| formula | symmetry | functional | result |
|---|---|---|---|
| Dy5Ge3C | P63/mcm | r²SCAN | imaginary dielectric function ε_2 (interband only) at 0.5 eV 25; imaginary dielectric function ε_2 (interband only) at 0.75 eV 16; imaginary dielectric function ε_2 (interband only) at 1 eV 25; imaginary dielectric function ε_2 (interband only) at 1.25 eV 26; imaginary dielectric function ε_2 (interband only) at 1.5 eV 16; imaginary dielectric function ε_2 (interband only) at 2 eV 13 |
| CaW₂O₆ | C2/m | HSE | calculated bandgap 1.8 eV |
| Ca₃ScPd₄ | P4/mmm | r²SCAN | color coordinate L* 83; a* 3; colour coordinate b* 16; chroma (C*_ab) 17 |
| Ni₂Sn₅ | C2/c | r²SCAN | nickel 3d occupation number per atom 8.9; occupied Ni 3d band centre relative to E_F -2.06 eV; tin 5s occupation number per atom 1.6; occupied Sn 5s band centre relative to E_F -7.07 eV; tin 5p occupation number per atom 2.5; occupied Sn 5p band centre relative to E_F -3.63 eV |
| La₃Pt₂Si₄ | C2/m | r²SCAN | imaginary dielectric function ε_2 (interband only) at 3 eV 12; imaginary dielectric function ε_2 (interband only) at 5 eV 9.2 |
| AgMnBr₅ | P1 | r2SCAN+U+rVV10 shifted to the HSE06 gap | calculated offset of the absorption onset above the band gap 0.02 eV; energy at which direct absorption first reaches 10 per micrometre 0.97 eV; direct absorption coefficient at 589 nm 28 per μm; ideal PCE at 0.5 μm absorber thickness (direct transitions only) 29.5 % |
| TmBiCl6 | C2 | r2SCAN+rVV10 shifted to the HSE06 gap | refractive index along c* at a wavelength of 589 nm 1.92; real part of the refractive index for E ∥ a at 589 nm 1.98; refractive index n_b at 589 nm 1.99 |
| NaHgIn | P-6m2 | r²SCAN | imaginary dielectric function ε_2 (interband only) at 0.5 eV 9.8; imaginary dielectric function ε_2 (interband only) at 0.75 eV 8.8; imaginary dielectric function ε_2 (interband only) at 1 eV 7.5; imaginary dielectric function ε_2 (interband only) at 1.25 eV 15; imaginary dielectric function ε_2 (interband only) at 1.5 eV 25; imaginary dielectric function ε_2 (interband only) at 2 eV 34 |
| BaV₂As₂ | I4/mmm | r²SCAN | free-carrier plasma energy without interband screening 2.73 eV; smallest principal Drude plasma energy ħω_p 1.79 eV; position of the lowest plasmon resonance 11.64 eV; solar absorptance of an opaque sample 62 %; daylight transmission at 10 nm thickness 47 %; width of the energy range where the principal components of Re ε differ in sign 0.00 eV |
| Y5Pd2Au | I4/mcm | r²SCAN | total spin moment M_spin with spin–orbit coupling (SOC) 0.58 μB per formula unit |
| EuGe2-type CaSi2 | P-3m1 | r²SCAN | free-carrier plasma energy without interband screening 2.99 eV; smallest principal Drude plasma energy ħω_p 2.41 eV; position of the lowest plasmon resonance 0.74 eV; interband absorption edge 0.80 eV; width of the transparency window above the plasmon 0.07 eV; solar absorptance of an opaque sample 59 % |
| Zn₂NiSeO₆ | C2/c | r2SCAN+U | compression modulus 165 GPa |
| CsHIF7 | P-1 | r²SCAN | shear modulus G 5.6 GPa; modulus of elasticity 14.8 GPa; Poisson's ratio ν 0.32; theoretical density 3.94 g/cm³; bulk modulus under hydrostatic loading 13.3 GPa; universal elastic anisotropy (A_U) 1.4 |
| CsTl₂LaCl₆ | R3 | r2SCAN shifted to the HSE06 gap + SOC | energy at which direct absorption first reaches 1 per micrometre 5.23 eV; calculated offset of the absorption onset above the band gap 0.31 eV; energy at which direct absorption first reaches 10 per micrometre 5.28 eV; direct absorption coefficient at 589 nm 0.00 per μm; ideal PCE at 0.5 μm absorber thickness (direct transitions only) 0.0 % |
| CuAuTe₄ | P2/c | r2SCAN+rVV10 | DOS at E_F 0.073 per eV per atom |
| LiSrCeS₃ | Pnma | r²SCAN | calculated min. direct gap 0.86 eV |
| Ba2Cu2RhO6 | R-3m | r²SCAN | saturation magnetization 0.22 T; spin polarization at E_F -100 % |
| Co₂(OH)₃Cl | C2/m | r2SCAN+U shifted to the HSE06 gap | refractive index at 48° from [001] at a wavelength of 589 nm 1.75; refractive index n_b at 589 nm 1.75; index of refraction at 20° to the a-axis for a wavelength of 589 nm 1.77 |
| LiVCl₃ | C2/m | r2SCAN+U shifted to the HSE06 gap | zero-frequency electronic refractive index 1.75; high-frequency dielectric constant ε_∞ 3.05; 589 nm refractive index 1.77; zero-frequency electronic birefringence Δn(0) 0.028; optical anisotropy Δn (589 nm) 0.030; V-number 44 |
| Y₂RuPt | P4/mmm | r²SCAN | spectral reflectance R(λ) at 450 nm 43 %; spectral reflectance R(λ) at 550 nm 53 %; spectral reflectance R(λ) at 633 nm 56 %; spectral reflectance R(λ) at 650 nm 57 % |
| In4GaSn | P4/mmm | r²SCAN | free-carrier plasma energy without interband screening 9.80 eV; smallest principal Drude plasma energy ħω_p 9.59 eV; position of the lowest plasmon resonance 11.81 eV; localized surface plasmon resonance quality factor −ε_1/ε_2 at 633 nm 2.1; solar absorptance of an opaque sample 10 %; daylight transmission at 10 nm thickness 13 % |
| PdRuTe₄ | P2₁/c | r²SCAN | Ru quadrupolar coupling constant C_Q (absolute value) 44.1 MHz; highest nuclear quadrupole resonance frequency of ruthenium 13.0 MHz |
| Zr₅Ge₃ | P6₃/mcm | r²SCAN | color coordinate L* 76; a* 3; colour coordinate b* 0.00; chroma (C*_ab) 3 |
| C12H16N6NiO2S2 | P-1 | r2SCAN+rVV10 | hole effective mass at 6° from [111̄] 3.4 m0; hole effective mass at 5° from [11̄0] 13 m0; hole effective mass at 9° from [101] 17 m0 |